DFT results

HfZr3VN5 (space group I4mm), (110) surface, thickness t = 9.0 Å
functional: HSE12s
remark: not the ground state; doubtful: this k-mesh is coarse for a metal
workfunction: 1.80 eV

AuSnBi (space group P3m1), Al substituting for Sn, 1 in 9
functional: DFT-HSE06
remark: doubtful: it includes the strain energy of another functional's geometry
substitution energy E_sub: 0.06 eV

Ga3AlP2Sb2 (space group P3m1), (11-20) surface, thickness t = 10.2 Å
functional: DFT-PBEsol
conduction band minimum below the vacuum level: 4.03 eV

LaPdAuIn (space group R3m), (11-20) surface, thickness t = 4.7 Å
functional: DFT-r2SCAN
mean nearest-neighbour (NN) spacing: 2.711 Å
extent of the slab's atomic coordinates along the surface normal: 2.637 Å
shortest interatomic distance d_min: 2.595 Å

RuPdSi4 (space group R-3m), neutral V_Ru, cell size N_atoms = 24
functional: DFT-PBEsol
DOS within ~0.4 eV of EF: 0.359 states/eV per atom

Y6BiO12 (space group R-3), N_O (4-fold site), x_N = 8.33%
functional: MS-PBEl
DOS within ~0.4 eV of EF: 0.013 states/eV per atom

Rb2PdH4 (space group I4/mmm), (100) surface, thickness t = 6.0 Å
functional: r²SCAN+rVV10
conduction band minimum below the vacuum level: 1.32 eV

MgV2O4 (space group I4_1/amd), Fe_V, 1 out of 8
functional: DFT-r2SCAN
net μ_spin per cell: 2.999 Bohr magnetons
maximum atom-resolved spin moment: 3.929 Bohr magnetons

Al3As2Sb (space group Pm), Mg_Al (site 4 of 6), 1 out of 12
functional: rev-vdW-DF2
theoretical widest DOS gap near the Fermi level EF: 0.853 eV
theoretical highest occupied to lowest unoccupied eigenvalue gap: 0.000 eV

Fr2HgF2Cl2 (space group I4/mmm), (100) surface, thickness t = 9.9 Å
functional: optPBE-vdW
theoretical direct band gap: 2.742 eV

Be2SnGeP4 (space group I-4), Pb_Ge, 1 out of 4
functional: DD-r²SCANH
theoretical widest DOS gap near the Fermi level EF: 1.380 eV
theoretical highest occupied to lowest unoccupied eigenvalue gap: 1.380 eV

NbMo8 (space group I4/mmm)
functional: DFT-PBEsol
DOS within ~0.4 eV of EF: 0.587 states/eV per atom